DFT results

At the PBEsol on HSE06 geometries level, a complex of a lanthanum atom occupying a zirconium lattice site and a gallium atom occupying a zirconium lattice site in monoclinic ZrO2 (charge -1, spin 1/2, about C1 symmetry, nucleus: Zr with 7 O at 2.03 to 2.37 Å, 2.14 Å from the atom with the most spin) (remark: this charge is never the stable one; the isotropic part is numerically unsure by about 3 MHz; the isotropic part lacks core polarization) shows a ⁹¹Zr Fermi contact term A_iso of 9.95 MHz.